| Compound | Symmetry | Functional | Result | measured |
|---|---|---|---|---|
| chalcopyrite ZnGeP2 | - | GW (G0W0@r2SCAN) | calculated Eg^dir 2.10 eV; Z factor at the valence band edge 0.77; Z(CBM) 0.79; calculated band gap with SOC 1.98 eV; calculated minimum vertical band gap in the presence of SOC 2.09 eV | smallest direct gap 2.39 eV (300 K, reflectance spectra), band gap 2.2 eV |
| monoclinic Cs2NiP2S6 | P21/c | HSE06 hybrid DFT | calculated Eg^dir 3.07 eV | - |
| monoclinic Cs2CaCd2Se4 | C2/m | r2SCAN+rVV10 | calculated Eg^dir 2.02 eV | - |
| Na3MnCr3O8 | R-3m | HSE06 hybrid DFT | calculated Eg^dir 3.16 eV | - |
| C10H7O5W | P-1 | HSE06 hybrid DFT | calculated Eg^dir 2.83 eV; calculated band gap with SOC 2.78 eV; calculated minimum vertical band gap in the presence of SOC 2.79 eV | - |
| triclinic NaMo2O2(PO4)(P2O7) | P-1 | HSE06 hybrid DFT | calculated Eg^dir 3.32 eV | - |
| KHgF | P4/nmm | HSE06 hybrid DFT | calculated Eg^dir 1.84 eV; calculated band gap with SOC 1.43 eV; calculated minimum vertical band gap in the presence of SOC 1.69 eV | - |
| α-Mg2V2O7 | - | HSE06 hybrid DFT | calculated Eg^dir 4.80 eV; calculated band gap with SOC 4.78 eV | - |
| tetragonal SrAgSeF | P4/nmm | HSE06 hybrid DFT | calculated Eg^dir 2.06 eV; calculated band gap with SOC 1.98 eV | - |
| cubic Ba2NpTiO6 | Fm-3m | HSE06 hybrid DFT | calculated Eg^dir 2.80 eV | - |
| trigonal Cs2ReF6 | P-3m1 | HSE06 hybrid DFT | calculated Eg^dir 4.18 eV | - |
| orthorhombic YbOsO3 | Cmcm | HSE06 hybrid DFT | calculated Eg^dir 0.96 eV | - |
| orthorhombic CsBeScTe3 | Cmcm | HSE06 hybrid DFT | calculated Eg^dir 1.69 eV; calculated band gap with SOC 1.41 eV; calculated minimum vertical band gap in the presence of SOC 1.46 eV | - |
| CsVMo2O8 | P-3m1 | HSE06 hybrid DFT | calculated Eg^dir 2.74 eV | - |
| rhombohedral CaAcAsTe | R3m | HSE06 hybrid DFT | calculated Eg^dir 2.01 eV; calculated band gap with SOC 1.25 eV; calculated minimum vertical band gap in the presence of SOC 1.87 eV | - |
| trigonal LiTlThCl6 | P-31c | HSE06 hybrid DFT | calculated Eg^dir 5.42 eV; calculated band gap with SOC 4.99 eV; calculated minimum vertical band gap in the presence of SOC 5.03 eV | - |